* RbBF4 in Cmcm, neutral Rb vacancy, 36-atom cell, from the pure elements: DFT-PBEsol defect formation enthalpy ΔH_f 7.58 eV
* SnSi3Ge4 in Cm, neutral Ge vacancy (site 8 of 8), 48-atom cell, from the pure elements: DFT-PBE defect formation enthalpy ΔH_f 0.07 eV
* Mo2NbS8W in P1, neutral missing S atom (site 3 of 8), 24-atom supercell, referenced to the pure elements: PBE+D3(BJ) (remark: doubtful: it relaxed to a cell whose proportions differ from the given one's by over 8%) defect formation enthalpy ΔH_f 3.65 eV
* half-Heusler PdSbSc, neutral Pd-on-Sc antisite, 24-atom supercell, referenced to the pure elements: LAK (remark: doubtful: it includes the strain energy of another functional's geometry) defect formation enthalpy ΔH_f 3.21 eV